CoMn<sub>4</sub>Ni<sub>3</sub> in Fmm2 by HSE06 (remark: not the ground state; doubtful) => near-Fermi-level density of states (DOS, window half-width ≈ 0.4 eV) 0.693 states/eV per atom